Computed values

| Crystal | Space group | System | Method | Minimum Ta–P interatomic distance in charge state +2 [Å] | off-center displacement of Ta (charge state +2) [Å] | Minimum Ta–P interatomic distance in charge state -1 [Å] | off-center displacement of Ta (charge state -1) [Å] |
|---|---|---|---|---|---|---|---|
| ordered In$_{0.5}$Al$_{0.5}$P | P$\bar{4}$m2, no. 115 | Ta$_\text{Al}$ defect | DD-RSH-CAM | 2.40 | 0.01 | 2.45 | 0.13 |